r2SCAN+rVV10 predicts that AcMgGeBr (R3̄m, No. 166) has a calculated band gap of 1.13 eV.
hybrid DFT (HSE06) predicts that BaHg₄F₁₂ (Im3̄m, No. 229) has a calculated band gap of 0.00 eV.
hybrid DFT (HSE06) predicts that Am₂O₂(SO₄) (C2/c, No. 15) has a calculated band gap of 2.52 eV.
DFT (r2SCAN) gives Rb₂KYbF₆ (P2₁/c, No. 14) a calculated band gap of 1.22 eV.
hybrid DFT (HSE06) predicts that Rb₂CeCoO₄ (I4̄, No. 82) has a calculated band gap of 2.77 eV.
hybrid DFT (HSE06) predicts that Ca2Al(OH)6I·2H2O (P1) has a calculated band gap of 5.52 eV.
hybrid DFT (HSE06) gives Rb₂ZrH₆ (Ama2, No. 40) a calculated band gap of 4.05 eV.
hybrid DFT (HSE06) gives CaPd₂F₈ (C2/m, No. 12) a calculated band gap of 3.24 eV.
hybrid DFT (HSE06) gives Sr₂SnGeTe₄ (P2/m, No. 10) a calculated band gap of 1.69 eV.
hybrid DFT (HSE06) predicts that rhombohedral LaAlO3 (R-3c) has a calculated band gap of 5.31 eV. When LaAlO3 (R-3c) is measured, the band gap is 5.6 eV (perovskite).
DFT (r2SCAN) gives CaPt₅As (R3̄, No. 148) a calculated band gap of 0.00 eV.
DFT (r2SCAN) predicts that Co₂Ni₉Pd (P4/mmm, No. 123) has a calculated band gap of 0.00 eV.